HSE06 hybrid DFT run on baddeleyite-type hafnium oxide, point defect O(i), M_tot = 0 μ_B at q = 0, M_tot = 1 μ_B at q = -1 (remark: a lower electronic state was found; one charge is never the lowest (negative U); such values missed their lab check) finished: relaxation energy (charge 0, from the geometry of charge -1) = 2.91 eV
HSE06 hybrid DFT run on beta-silicon nitride, point defect Cr(Si), M_tot = 3 μ_B at q = -1, M_tot = 4 μ_B at q = -2 (remark: such values missed their lab check) finished: relaxation energy (charge -1, from the geometry of charge -2) = 0.78 eV, Huang Rhys factor (charge -1, from the geometry of charge -2) = 11, effective phonon energy (charge -1, along the -1/-2 configuration coordinate) = 58 meV, relaxation energy (charge -2, from the geometry of charge -1) = 0.75 eV, Huang Rhys factor (charge -2, from the geometry of charge -1) = 11, effective phonon energy (charge -2, along the -1/-2 configuration coordinate) = 55 meV